According to r2SCAN meta-GGA, LaNi4Rh in #65 has a mean ε2 of the transitions between bands from 800 to 2500 nm of 43.1, a mean absorption of a small sphere in water from 700 to 1350 nm of 4.0 μm² per μm³ and a mean absorption of a small sphere in water from 400 to 700 nm of 14.2 μm² per μm³.

At the r2SCAN meta-GGA level, Sr2Sc2Ge2O in #139 (remark: without scattering by electrons; metallic, and in good metals electrons carry most of the heat; the lattice part leaves out scattering by electrons, so may be too high) shows a lattice thermal conductivity along a at 300 K by the Boltzmann equation in r2SCAN of 8.43 W/(m K), a lattice thermal conductivity along b at 300 K by the Boltzmann equation in r2SCAN of 8.43 W/(m K), a lattice thermal conductivity along c at 300 K by the Boltzmann equation in r2SCAN of 2.61 W/(m K), a mean lattice thermal conductivity with one isotope of each element at 300 K by the Boltzmann equation in r2SCAN of 6.62 W/(m K) and a lattice thermal conductivity in its best direction at 300 K by the Boltzmann equation in r2SCAN of 8.43 W/(m K).

At the r2SCAN meta-GGA level, the (011) surface of LiBaYTe3 in Cmcm shows an ionization energy of 5.07 eV.

According to first-order quasi-harmonic phonons in HSE06 (with r2SCAN's k-mesh correction), SrIn2O4 in Pnma has a highest thermal expansion in any direction at 300 K by HSE06 of 12.7 10⁻⁶/K.

According to G0W0 from r2SCAN (with r2SCAN's spin-orbit coupling added), BaMg2Se3 in #71 has a calculated least direct gap by G0W0 with spin-orbit coupling of 3.55 eV and a calculated excess of the least direct gap over the band gap by G0W0 with spin-orbit coupling of 0.35 eV.

At the r2SCAN meta-GGA level, Zr2ZnN in P63/mmc shows a ratio of the second-greatest to the greatest of the three principal plasma energies of 1, a share of sunlight that a flat surface absorbs of 45 %, a transmittance of daylight through a film 200 nm thick of 0.00 %, a plasmonic quality −ε1/ε2 at 555 nm of 0.00, a reflectance at 555 nm of 47 % and a contrast of the reflectance between polarisations at 555 nm of 2 points.

According to r2SCAN meta-GGA, carlfriesite (CaTe3O8) has a Debye mean of the sound speeds of 3.07 km/s, a highest sound speed in any direction of 6.76 km/s, a lowest sound speed in any direction of 2.21 km/s, an acoustic impedance of a polycrystal of 26.8 MRayl and a least lattice thermal conductivity at 300 K by Cahill's model of 0.93 W/(m K).

According to r2SCAN meta-GGA, Ag2CdSnTe3S in #8 has a formation energy of -0.30 eV per atom.

According to r2SCAN meta-GGA, Cu2ZnSnSe2S2 in C2 has a magnetic moment of 0.00 μB per atom.

According to DFT (PBEsol), the (20-1) surface of WGeAs in C2/m has a surface energy of 1.43 J/m².

According to r2SCAN meta-GGA, Ti2TcNi in #225 has a shear modulus of 81 GPa and a Young's modulus of 213 GPa.

According to r2SCAN meta-GGA, Hf2HgN in #194 has a phonon-limited resistivity at 300 K along the best direction in r2SCAN of 15.64 μΩ cm.

According to r2SCAN meta-GGA, Zn2GaO2N in #36 has a formation energy of -1.31 eV per atom.

At the r2SCAN+rVV10 level, LaNiIn4 in Cmcm shows a formation energy of -0.51 eV per atom.

At the r2SCAN meta-GGA level, the (100) facet of Nd3NTe3 in #62 (remark: 4f levels left out) shows an ionization energy of 5.00 eV.

At the r2SCAN meta-GGA level, Pt3GaB in #155 shows a volume of 14.7 Å³ per atom.

According to r2SCAN meta-GGA, Mg4In5Al in #83 has a volume of 22.5 Å³ per atom.

At the HSE06 hybrid DFT level, Na2CdSnS4 in #82 shows a lattice thermal conductivity in its best direction at 300 K by the Boltzmann equation in HSE06 of 2.53 W/(m K) and a rise in the lattice thermal conductivity in HSE06 at 300 K with one isotope of each element of 0.5 %.

According to B3LYP, MgZnS2 in #33 has a formation energy of -1.39 eV per atom.

At the r2SCAN+rVV10 level, Au2O(SeO3)2 in #32 shows a magnetic moment of 0.00 μB per atom.

At the r2SCAN meta-GGA level, the (11-1) facet of Mg3HgO4 in #8 shows a surface energy of 1.07 J/m².

At the anisotropic Eliashberg theory in r2SCAN level, Pt2Ge in #139 shows a superconducting temperature by anisotropic Eliashberg theory in r2SCAN of 0.1 K.

According to r2SCAN, with independent particles, Sm2PdGa3 in #8 has a film's extinction coefficient k at 248 nm of 2.48 and a film's refractive index n at 248 nm of 1.64.

At the r2SCAN+rVV10 level, NaIn2Ga in P4/mmm shows a shear modulus of 19 GPa and a Young's modulus of 48 GPa.

According to G0W0 with spin-orbit coupling, TeSe5 in #5 has a calculated band gap of 1.33 eV.

According to r2SCAN meta-GGA, the (10-10) facet of TbMn6Ge6 in #191 has a surface energy of 1.35 J/m².

At the HSE06 hybrid DFT level, Y2ZrO5 in Pnma shows a calculated least direct gap of 4.70 eV and a calculated band gap with spin-orbit coupling of 4.69 eV.

At the the bands' velocities (r2SCAN, with PBEsol's spin-orbit correction) level, Sc5Bi4Se in #139 shows a plasma energy in r2SCAN, with any correction for spin-orbit coupling of 2.46 eV.

According to r2SCAN meta-GGA, ScTi4N4 in #87 has a bulk modulus of 226 GPa.

At the r2SCAN+U level, NiGeO3 in #148 (remark: without scattering by spins) shows a lattice thermal conductivity along a at 300 K by the Boltzmann equation in r2SCAN+U of 18.79 W/(m K), a lattice thermal conductivity along b at 300 K by the Boltzmann equation in r2SCAN+U of 18.79 W/(m K), a lattice thermal conductivity along c at 300 K by the Boltzmann equation in r2SCAN+U of 16.64 W/(m K), a lattice thermal conductivity in its best direction at 300 K by the Boltzmann equation in r2SCAN+U of 18.79 W/(m K) and a mean lattice thermal conductivity with one isotope of each element at 300 K by the Boltzmann equation in r2SCAN+U of 18.51 W/(m K).

According to r2SCAN meta-GGA, B2 FeCo in Pm-3m has a formation energy of -0.22 eV per atom.

At the r2SCAN meta-GGA level, Sc2O2Se in P63/mmc shows a formation energy of -3.23 eV per atom.